Calculated properties

compound & symmetry & case & method & energy relative to the P3m1 order with 0% unlike pairs [meV/atom] \\
\hline
Rb2SnPbAsBi & Cm & - & hybrid DFT (HSE06) & 2.380 \\
W3S2Se2Te2 & P3m1 & P3m1 order with 8% unlike pairs & r²SCAN+D3(BJ) & -10.87 \\